| Formula | System | Method | Remark | Initial-state O 1s binding-energy shift (relative to its element's mean in the defect-free film) [eV] | Initial-state O 1s binding-energy shift (relative to the same atom without the defect) [eV] |
|---|---|---|---|---|---|
| amorphous-phase InGaZnO4 | O atom (bonded to 3 In and 1 Ga; 3.56 Å from the defect) at an O vacancy holding one H (charge -1; as H on metal; the missing O was bonded to 1 In, 1 Ga and 1 Zn; nearest metals In at 1.5 Å, Ga at 1.6 Å, Ga at 2.6 Å, Ga at 3.5 Å and Ga at 3.6 Å) | r²SCAN | not checked against measurements; a learned potential made the glass; the structure isn't a minimum in HSE06; metals trap two of the electrons, and in HSE06 such forms are almost never as stable as charge +1; without the cell's charged background, about 0.2 eV higher per unit of positive charge; with the core hole its sign may differ | 0.22 | 0.02 |